Computed values

With r2SCAN + transition-state theory with a kT/h prefactor, we obtain for O vacancy near the amorphous SiO2/amorphous InGaZnO4 interface (1.6 Å into the amorphous SiO2 from interface 1, total charge +2, reaction: H in the O vacancy + H on a nearby anion → the vacancy + H2) (remark: one path at one site in one model; an end point may not be fully relaxed; may include a change elsewhere in the stack; more than one step, with one saddle converged; not checked against measurements) a log10(k_rev/s⁻¹) with zero-point energy correction at 125 °C of 10.2 and a log10(k_rev/s⁻¹) with zero-point energy correction at 400 °C of 11.5.